[harmonic transition-state theory on r2SCAN+rVV10//rev-vdW-DF2] SiCl3* dissociation to SiCl2* + Cl* at the (100) surface of rhodium (remark: the same calculation in rev-vdW-DF2 missed its lab check on barriers): log10 of the rate constant of the forward reaction in s⁻¹ at 200 °C = 11.9, log10 of the rate constant of the forward reaction in s⁻¹ at 300 °C = 12.0, log10 of the rate constant of the forward reaction in s⁻¹ at 400 °C = 12.0, log10 of the reverse rate constant in s⁻¹ at 300 °C, per site at unit coverages = 2.4
[HSE06 on r2SCAN geometries] amorphous In-Zn oxide (In:Zn = 1:2), O atom (bonded to 1 In and 3 Zn; 3.88 Å from the defect) at an O vacancy (charge +2; the missing O was bonded to 3 In and 1 Zn; nearest metals In at 2.2 Å, Zn at 2.2 Å, In at 2.5 Å, In at 2.5 Å and Zn at 3.2 Å) (remark: such values missed their lab check; a learned potential made the glass; includes a lasting rearrangement of the glass): ¹⁷O quadrupole coupling constant (C_Q) = -0.98 MHz
[DFT-LDA] Sc,V-codoped polar orthorhombic HfO2 (Pca2₁) with 9.38% Sc and 9.38% V on the cation sites, zero pressure, single Hf26Sc3V3O64 SQS realization, lowest switching path found with all atoms free to move independently, 32 f.u. (remark: not checked against measurements): switching barrier Eb = 30.1 meV per formula unit
[r2SCAN+rVV10] CoCp2 adsorbed on 4H-SiC(0001), with one H on each top Si atom, coverage 1.02 per nm², intact (remark: the gap nearly closes, so it's sensitive to the cell and method): shortest nonbonded distance from C of the adsorbed species to H of the substrate surface = 2.75 Å, maximum adsorption-induced Co–C bond length change = -0.066 Å, largest change in C–C bond distance upon adsorption = 0.035 Å